- fluorinated monoclinic ZrO2(-111), with 18.0 F per nm², etch step *ZrF4 + *O + HF(g) + H2O(g) → *ZrF4-F + *O-H + H2O(g) (HF splitting its H-F bond over ZrF4 and O, with H2O as the proton's relay), at a site with one Zr that starts bonded to O at 1.97, O at 1.99, O at 2.24, F at 2.02, F at 2.07, F at 2.16 and F at 2.36 Å, 1.33 nm² cell: r2SCAN+rVV10 (remark: the surface is metastable, as it has a lower form) Zr–F distance of the newly created bond at the product geometry 1.96 angstrom, O–H distance of the newly created bond at the product geometry 1.00 angstrom